Calculated properties

formula; symmetry; case; functional; remark; result
α-cristobalite SiO2(101) with 2.4 OSiMe3 and 2.4 OH per nm²; -; reaction O-H* + InMe3 → O-InMe2* + CH4 (first ligand exchange), 1.63 nm² cell; HSE06-D3(BJ)//r2SCAN+rVV10; -; lowest unoccupied level of the slab (after the step, with any gaseous product gone, relative to vacuum) -0.90 eV
amorphous In-Ga-Zn-O (In:Ga:Zn = 4:1:1); -; "O atom (bonded to 4 In; 3.28 Å from the defect) at an O vacancy holding one H (charge +1; as H on metal; the missing O was bonded to 4 In; nearest metals In at 2.1 Å, In at 2.3 Å, In at 2.5 Å, In at 2.6 Å and Ga at 3.3 Å)"; LAK on r2SCAN geometries; "such values missed their lab check; a learned potential made the glass"; quadrupole coupling C_Q of ¹⁷O 2.75 MHz
solid Eu(C2H12B2N)3(thf) (C2H12B2N has SMILES [BH3-][N+]([BH3-])(C)C); -; molecular crystal, space group Pca21, 8 formula units per primitive cell, an ordered model of a disordered crystal; rev-vdW-DF2; -; "density 1.306 g/cm³; shortest lattice constant 10.248 Å; middle lattice constant 20.318 Å; longest lattice constant 21.457 Å"
rhombohedral BaTiO3; R3m; Ir on Ti's site; r2SCAN with HSE06 band edges; "a charge may not be stable; such peaks were too low in GaN"; emission peak if radiative (electron capture at charge 0) 1.34 eV
CH2CHCCCHCHC adsorbed on Ir(100); -; -; RPBE//rev-vdW-DF2; the same calculation in rev-vdW-DF2 missed its lab check; formation energy (against CH4(g) and H2(g)) 8.00 eV
Sc(MeCp)3 adsorbed on Al/Sc-terminated Al3Sc(111) precovered with 2.5 CH3CH(CH2)CH3 per nm²; -; 2.03 nm² cell; r2SCAN+rVV10//rev-vdW-DF2; the same calculation in rev-vdW-DF2 missed its lab check on clean surfaces; "adsorption energy (negative if bound) -1.60 eV; change in adsorption energy from the clean surface (positive if weaker) 0.04 eV"
clean Rh(111); -; C atom (bonded to 3 H and S) of intact adsorbed MeSH, coverage 1.01 per nm²; PBEsol ΔSCF on r2SCAN+rVV10 geometries; "its lab check passed, but had no case like this; at best metastable, as a reacted form is lower"; core-level C 1s binding energy (from the Fermi level, calibrated to one measured line) 284.89 eV
Al3Zr (zirconium trialuminide); I4/mmm; O-vacancy pair (O_i–V_Al), vacancy on the 4d Al site, D023 structure; PBEsol; not checked against measurements; "formation energy relative to that of O's most stable site (extreme Al-rich limit, where a native defect costs no energy) 2.70 eV; formation energy relative to that of O's most stable site (extreme Zr-rich limit, where a native defect costs no energy) 1.22 eV; formation energy relative to that of O's most stable site (chemical potentials midway between their two extremes) 1.65 eV"
ordered Hf0.5Zr0.5O2; Pc; Ta dopant on a Hf site (Ta_Hf), net spin 0 μB at charge +1 and 1 μB at charge 0; r²SCAN; "the host also self-traps holes; such energies were too low in their lab check"; vertical emission energy if radiative (hole capture at charge 0) 3.13 eV
amorphous Ga-Zn oxide (Ga:Zn = 1:1); -; "O atom (neighbours Ga at 1.88 Å (which has 4 O), Ga at 1.91 Å (4 O), Zn at 1.91 Å (3 O); 2.35 Å from the defect) at an O vacancy (charge +2; the missing O was bonded to 1 Ga and 3 Zn; nearest metals Ga at 2.1 Å, Zn at 2.2 Å, Zn at 2.3 Å, Zn at 2.4 Å and Zn at 3.7 Å)"; LAK with a full core hole on r2SCAN geometries; "such values missed their lab check; a learned potential made the glass"; "shift of the onset of the O K-edge absorption (relative to the same atom without the defect) 0.14 eV; shift of the centroid of the O K-edge absorption (relative to the same atom without the defect) 0.09 eV"
rocksalt-structured AlN with substitutional Nd at a cation fraction of 4.17%; -; stress-free, one quasi-random Al46Nd2N48 cell; LDA; not checked against measurements; lattice constant a 4.080 Å
beta-gallium(III) oxide; -; Ca-vacancy pair (Ca_Ga–V_O), charge 0, spin 1/2, on the O site with 3 Ga at a mean 1.91 Å and the Ga site with 6 O at a mean 2.00 Å, about C1 symmetry, nucleus: O with 3 Ga at 1.86 to 1.92 Å, 3.5 Å from the atom with the most spin; HSE06; this charge is never the stable one; "isotropic ¹⁷O hyperfine coupling a -17.2 MHz; axial ¹⁷O hyperfine coupling b (A∥ = a + 2b) -2.05 MHz; quadrupole coupling eQVzz/h of ¹⁷O 7.05 MHz; field-gradient asymmetry η 0.22; net spin on the atom (in its Voronoi cell) 0.020 electrons; net s spin on the atom (in its PAW sphere) 0.002 electrons"
Ru (ruthenium metal); P6_3/mmc; pair of substitutional nickel (replacing ruthenium) and interstitial oxygen atoms, 96-site supercell; r²SCAN; not checked against measurements; binding energy (of the most stable configuration found, positive if they attract) 0.745 eV
transition state 2 of the aqueous-phase Si(OSiH3)(OH)2-OSiH3 + H3PO4 reaction (Si–O scission, cluster model of SiO2); -; "1 further explicit water, etchant at 1 mol/L, associative path; at this point: H transfer"; B3LYP-D4/C-PCM; -; "Si-O distance (bond to the leaving group) 1.846 Å; magnitude of the imaginary frequency 403 cm-1"
reaction of the OH⁻ anion with SiF3–Ge(GeH3)3 (model compound for SiGe) that cleaves the Si–Ge linkage in water; -; 3 further explicit waters, etchant at 1 mol/L, associative path; LC-ωPBE-D3(BJ)/SMD//B3LYP-D4; "this method missed its lab check; the change with temperature is unreliable; rough, as its top isn't a saddle; ωB97M-V's barriers for Ge and SiGe are far above those from measured etch rates"; log10 of the Eyring rate per bond in s⁻¹ (80 °C, 1 mol/L of etchant) 5.3
MoC; P-6m2; Sn on Mo's site, rich limits set by the pure elements or spontaneous vacancies, ignoring other compounds; PBEsol on r2SCAN geometries; not checked against measurements; "solution energy (Mo-rich, Sn from bulk Sn) 5.32 eV; solution energy (C-rich, Sn from bulk Sn) 4.87 eV"
zinc blende gallium(III) arsenide; -; As-Be pair (As_Ga–Be_Ga), charge +1, Cs symmetry, local vibrational mode: the 2nd highest of 3; r²SCAN; -; "harmonic wavenumber 478 cm-1; harmonic wavenumber (64-site cell, one k-point) 481 cm-1"
monoclinic hafnia; -; Sc dopant on a Hf site (Sc_Hf), charge +1, spin 1, about C1 symmetry, nucleus: O with 2 Hf at 2.16 to 2.27 Å and 1 Sc at 2.19 Å, 2.72 Å from the atom with the most spin; DD-PBE0 on HSE06 geometries; a lower, rearranged state exists; "isotropic ¹⁷O hyperfine coupling a -24.3 MHz; axial ¹⁷O hyperfine coupling b (A∥ = a + 2b) -56.1 MHz; quadrupole coupling eQVzz/h of ¹⁷O -13.0 MHz; net spin on the atom (in its Voronoi cell) 0.789 electrons"
gaseous quintet NiH(SiCl3)Cl2; -; -; ωB97X-D3(BJ); "a species has a lower, rearranged form; a species has a lower isomer; a species is a high-lying quintet, not what would really form"; dipole moment 1.04 D
wurtzite gallium(III) nitride; -; B-Mn pair (B_Ga–Mn_Ga), charge +1, C1 symmetry, local vibrational mode: the 7th highest of 10, mostly of atoms other than the defect's B, in a phonon gap; r²SCAN; -; "share of the mode's kinetic energy (on the defect's B) 0.05; share of the mode's kinetic energy (on a nearby N, the 3rd highest in share of 3 such) 0.05"
SiI2 at Ni-terminated Ni2Si(100) (δ phase, b < a < c axis convention) precovered by 13.4 Si per nm²; -; 1.05 nm² cell; rev-vdW-DF2; the surface itself rearranges; "shortest bond from adsorbate Si to surface Si 2.37 Å; I-Si bond length within the adsorbate 2.52 Å"
amorphous InGaZnO4 surface with OH at an areal density of 6.9 nm⁻²; -; "surface O atom (bonded to Ga, and to Ti of the adsorbate; 0.5 Å below the adsorbate-free surface's top heavy atom) beside the adsorbed product of the step O-Ti(OiPr)3* + H2O → O-Ti(OH)(OiPr)2* + iPrOH (earlier: Ti(OiPr)4 binds at O-H and loses OiPr as iPrOH), coverage 0.86 per nm²"; PBEsol ΔSCF on r2SCAN+rVV10 geometries; "its lab check passed, but had no case like this; one small patch, and a learned potential made the glass; the surface is metastable, as it has a lower form; the product may have lower forms"; "core-level O 1s binding energy (from the vacuum level of the adsorbate-free surface, calibrated to one measured line) 535.18 eV; core-level O 1s binding-energy shift (relative to the substrate's own line) 0.54 eV"
Si substituting for Co at the coincidence interface of Si-terminated CoSi2(111) with Ru(0001); -; one antisite atom per 0.86 nm², matched at 7:13 surface cells, rotated by 5.2°, Ru strained by 2% and 2%; r²SCAN; "this method missed its lab check; an idealized interface, with no sites tried inside the Ru; the conductor would break within itself first"; "Rice-Wang change in the work of separation per antisite atom (negative if embrittling) (antisite atom on the Ru fracture surface) -0.49 eV; change in the work of separation per area (antisite atom on the Ru fracture surface) -0.09 J/m²"
formation of Al(CH3)2* and Cl* from Al(CH3)2Cl* on the Al/Ir-terminated IrAl(110) slab at an initial coverage of 15.6 Ir* per nm²; -; 1.02 nm² cell; rev-vdW-DF2; "this method missed its lab check on clean surfaces' barriers; a bond is so stretched that an adsorbate may be little more than its pieces; an adsorbed state may be short-lived; it may split as it lands; the barrier may be far too high, as the path may not begin at the reactant's lowest pose"; activation barrier from the adsorbed reactant 0.42 eV
amorphous SiOₓ with x = 1.75 (modelled as Si40O70); -; reaction Si-O + HBr → Si-Br + H-O of one molecule with one Si-O bond, at one 1.63 Å bond picked as typical, with the attacked Si bonded to 3 O and 1 Si, and the leaving O to 2 Si at an angle of 147° to the bond; transition-state theory on r2SCAN+rVV10; "not checked against measurements; the glass is a bond-switching model; the attacked bond doesn't fully break; a higher saddle may lie on the way; no tunnelling or back reaction"; log10 of the prefactor in s⁻¹ (including the zero-point term, 900 °C) 13.0
initially bare Si0.5Ge0.5(100), with buckled dimers (p(2×2)), after adsorbing 9.8 F per nm²; -; removal of one surface atom as SiF4(g), 1.23 nm² cell; RPBE//r2SCAN+rVV10; "not checked against measurements; a rebuilt layer, which a real surface needn't reach; an upper bound; one random arrangement of the alloy"; removal energy (at the easiest site found, with any ligands taken from the surface) 1.08 eV
monoclinic ZrO2; P21/c; Ta on Zr's site next to interstitial H, charge -1, spin 1/2, about C1 symmetry, nucleus: Zr with 7 O at 2.07 to 2.26 Å, 3.53 Å from the atom with the most spin; PBEsol on HSE06 geometries; -; net spin on the atom (in its Voronoi cell) 0.024 electrons
V_N near the SiO2/GaN(1-100) interface; -; 4.4 Å into the GaN from interface 1, at a site bonded to 4 Ga; HSE06; "one site in one model; a metastable level; this method missed its lab check"; "transition level above valence band of GaN (+3/+2) 0.43 eV; transition level below conduction band of GaN (+3/+2) 2.78 eV; transition level above valence band of amorphous SiO2 (+3/+2) 1.32 eV; transition level below conduction band of amorphous SiO2 (+3/+2) 6.15 eV; transition level above valence band of GaN (+2/+1) 0.37 eV; transition level below conduction band of GaN (+2/+1) 2.84 eV"
ordered Ga0.75Al0.25P; P-43m; Na dopant on a Ga site (Na_Ga), an ordered alloy, in the growth that favours it most, with chemical potentials relative to the elements of -0.71 eV for Na and -0.74 eV for Ga; r2SCAN with HSE06 band edges + a polaron self-interaction correction; not checked against measurements; formation energy with Fermi level at valence band top (charge -1) 3.85 eV
isolated Ru adatom at a close-packed step edge of Pd(100); -; -; transition-state theory on r2SCAN+rVV10 with PBEsol's prefactor; "this method missed its lab check on barriers; the adatom is metastable, as it's lower once it enters or rearranges the surface; the slab's magnetism may be an artefact"; "rate per path of hopping along the step's foot (25 °C) 8.8 s⁻¹; rate per path of hopping along the step's foot (100 °C) 2000 s⁻¹; rate per path of hopping along the step's foot (250 °C) 950000 s⁻¹; rate per path of hopping along the step's foot (400 °C) 2.9e+07 s⁻¹"
substrate-free ZrO2 film 6 cation layers thick, cut parallel to the (101) plane of the tetragonal P42/nmc crystal; -; indexed on a 3.6 × 3.6 × 5.2 Å cell, bare, doped with 1 Nb for Zr and 1 N for O per 45 Å² cell, dopants in the second cation layer; LDA on r2SCAN+rVV10 geometries; not checked against measurements; "solution energy (taking up monoclinic NbON and giving off monoclinic ZrO2) 0.554 eV per Nb; change on doping in the vacuum-level step (face near the dopants minus far face) -0.01 eV"
MgF2(110); -; reaction Mg* + 2 F* + H(Me2amd)(g) → Mg vacancy + MgF(Me2amd)(g) + HF(g) (Me2amd = N,N'-dimethylacetamidinate) at a top Mg atom (originally bonded to 5 F), 1.58 nm² cell; ωB97M-V//r2SCAN+rVV10; r2SCAN+rVV10 missed its lab check on which materials etch; overall reaction energy per atom removed 5.90 eV